compound & symmetry & system & functional & result \\
\hline
Si8C7Ge & Pm & -2.4% uniaxial strain along [001] & PET-OMAD-S (machine-learned potential) & total energy per atom referenced to zero strain 7.982 meV per atom; uniaxial stress (tension positive) -9.570 GPa \\
nickel thiophosphate & - & isolated sheet, +4.5% biaxial strain in its plane & PET-OMAD-S (machine-learned potential) & total energy per atom referenced to zero strain 37.43 meV per atom; average in-plane stress σ2D (+ tensile, − compressive) 4.343 N/m \\
Sb2SeTe2 & C2/m & +0.5% biaxial strain in the (001) plane & DFT-PBEsol & total energy per atom referenced to zero strain 0.228 meV per atom; mean in-plane stress (negative in compression) 0.271 GPa \\
In3AlSb4 & Pm & +1% uniaxial strain along [100] & DFT-PBE & total energy per atom referenced to zero strain 0.589 meV per atom; uniaxial stress (tension positive) 0.560 GPa \\
SnGeSi2O8 & P2/m & -2.4% biaxial strain in the (001) plane & rigid-ion Morse (force field) & total energy per atom referenced to zero strain 16.64 meV per atom; mean in-plane stress (negative in compression) -12.02 GPa \\
Fe2CoPd & Cmmm & +2% biaxial strain in the (010) plane & PET-OMat-S (machine-learned potential) & total energy per atom referenced to zero strain 2.420 meV per atom; mean in-plane stress (negative in compression) 1.446 GPa \\
BiSbS3 & - & isolated sheet, +2.4% biaxial strain in its plane & DFT-PBEsol & total energy per atom referenced to zero strain 8.769 meV per atom; average in-plane stress σ2D (+ tensile, − compressive) 2.164 N/m \\
Al3GaS6 & R3 & +0.75% uniaxial strain along [0001] & DFT-PBE & total energy per atom referenced to zero strain 0.461 meV per atom; uniaxial stress (tension positive) 1.104 GPa \\
Mg3FeTe4 & P-4m2 & +1.2% biaxial strain in the (110) plane & MACE-MPA-0 (machine-learned potential) & total energy per atom referenced to zero strain 1.222 meV per atom; mean in-plane stress (negative in compression) 0.494 GPa \\
HfZrSi2O8 & I-4m2 & -1.6% uniaxial strain along [100] & PET-OMat-S (machine-learned potential) & total energy per atom referenced to zero strain 3.113 meV per atom; uniaxial stress (tension positive) -5.768 GPa \\
Ti2TaAlC2 & P6_3/mmc & -3.6% biaxial strain in the (0001) plane, other dimensions held & PET-OMat-S (machine-learned potential) & total energy per atom referenced to zero strain 50.21 meV per atom; mean in-plane stress (negative in compression) -18.62 GPa \\
Mg2ZnO3 & P-6m2 & -0.5% biaxial strain in the (0001) plane & PET-OMAD-S (machine-learned potential) & total energy per atom referenced to zero strain 0.457 meV per atom; mean in-plane stress (negative in compression) -1.295 GPa \\
SiGe & P-3m1 & +1.5% biaxial strain in the (0001) plane & DFT-PBE & total energy per atom referenced to zero strain 5.717 meV per atom; mean in-plane stress (negative in compression) 2.616 GPa \\
Mo6CoIr & Pm-3 & +1.5% biaxial strain in the (111) plane, other dimensions held & PET-OMat-S (machine-learned potential) & total energy per atom referenced to zero strain 11.32 meV per atom; mean in-plane stress (negative in compression) 7.813 GPa \\
Mg2Ti3O8 & P6_3mc & +1.5% uniaxial strain along [0001], other dimensions held & SevenNet-l3i5 (machine-learned potential) & total energy per atom referenced to zero strain 1.242 meV per atom; uniaxial stress (tension positive) 2.361 GPa \\
full-Heusler Ni2MnSn & - & +1.6% biaxial strain in the (111) plane & MACE-MPA-0 (machine-learned potential) & total energy per atom referenced to zero strain 6.510 meV per atom; mean in-plane stress (negative in compression) 4.543 GPa \\
Ti3VSi4 & Pmmm & +2.4% uniaxial strain along [100], other dimensions held & PET-OMat-S (machine-learned potential) & total energy per atom referenced to zero strain 5.752 meV per atom; uniaxial stress (tension positive) 5.122 GPa \\
lanthanum oxytelluride & I4/mmm & +2% biaxial strain in the (001) plane & PET-OMat-S (machine-learned potential) & total energy per atom referenced to zero strain 10.00 meV per atom; mean in-plane stress (negative in compression) 3.310 GPa \\
DyFeCo4 & P-6m2 & -0.5% biaxial strain in the (0001) plane & SevenNet-l3i5 (machine-learned potential) & total energy per atom referenced to zero strain 0.415 meV per atom; mean in-plane stress (negative in compression) -0.955 GPa \\
InGa2AlO6 & R3 & -3% uniaxial strain along [0001] & MACE-MPA-0 (machine-learned potential) & total energy per atom referenced to zero strain 7.106 meV per atom; uniaxial stress (tension positive) -7.285 GPa \\
FeCoNi & Imm2 & +1% uniaxial strain along [010] & PET-OMat-S (machine-learned potential) & total energy per atom referenced to zero strain 0.388 meV per atom; uniaxial stress (tension positive) 1.125 GPa \\
Sc3AlN4 & R-3m & -0.5% uniaxial strain along [11-20] & PET-OMat-S (machine-learned potential) & total energy per atom referenced to zero strain 0.292 meV per atom; uniaxial stress (tension positive) -1.730 GPa \\
BaSr2Ti3O9 & P-3m1 & +1.5% biaxial strain in the (0001) plane & DFT-r2SCAN & total energy per atom referenced to zero strain 6.251 meV per atom; mean in-plane stress (negative in compression) 5.659 GPa \\
Sn3Ge3Si6N16 & P1 & -1.5% biaxial strain in the (010) plane & DFT-r2SCAN & total energy per atom referenced to zero strain 6.917 meV per atom; mean in-plane stress (negative in compression) -5.808 GPa \\
Ag3Cu3Bi2 & Pmm2 & +3% biaxial strain in the (001) plane & PET-MAD-S 1.6 (machine-learned potential) & total energy per atom referenced to zero strain 5.229 meV per atom; mean in-plane stress (negative in compression) 1.446 GPa \\
cubic argentous oxide & - & -0.8% biaxial strain in the (110) plane & MACE-MPA-0+D3(BJ) (machine-learned potential) & total energy per atom referenced to zero strain -0.007 meV per atom; mean in-plane stress (negative in compression) 0.004 GPa \\
Mg6CdZnSe8 & Cmmm & -0.5% biaxial strain in the (100) plane & DFT (LDA) & total energy per atom referenced to zero strain 0.532 meV per atom; mean in-plane stress (negative in compression) -0.773 GPa \\
HfMoN2 & P-6m2 & -0.75% biaxial strain in the (0001) plane & PET-OMAD-S (machine-learned potential) & total energy per atom referenced to zero strain 1.638 meV per atom; mean in-plane stress (negative in compression) -3.332 GPa \\
Sn2GeTe3 & P-3m1 & +1.2% uniaxial strain along [1-100] & DFT (LDA) & total energy per atom referenced to zero strain 0.277 meV per atom; uniaxial stress (tension positive) 0.296 GPa \\
BaPdNiAs2 & I-4m2 & +1% biaxial strain in the (110) plane, other dimensions held & MACE-MPA-0 (machine-learned potential) & total energy per atom referenced to zero strain 1.573 meV per atom; mean in-plane stress (negative in compression) 1.135 GPa \\
Cs2LiIrC6N6 & Fm-3m & +3.6% biaxial strain in the (001) plane & DFT (LDA) & total energy per atom referenced to zero strain 11.28 meV per atom; mean in-plane stress (negative in compression) 2.381 GPa \\
LiBiCl4 & - & isolated sheet, -1.5% biaxial strain in its plane & DFT-PBE & total energy per atom referenced to zero strain 1.557 meV per atom; average in-plane stress σ2D (+ tensile, − compressive) -0.381 N/m \\